{"formula": "bcc Mo(100) with an ordered adlayer of one H atom per primitive surface cell", "case": "primitive in-plane cell", "xc": "DFT-r2SCAN", "remark": "the bare face reconstructs in a wider cell; the layer's order was imposed", "mean Mo-H bond length between added atoms and the substrate [Å]": 1.89}